Simulation summary

Within r2SCAN, antiperovskite Co3NZn is found to have a largest atomic moment of 1.18 μB, a magnetisation of 0.81 T, a size of the spin polarisation at Fermi level of 35 % and a lead of parallel spins over the best other order of 42 meV per magnetic atom.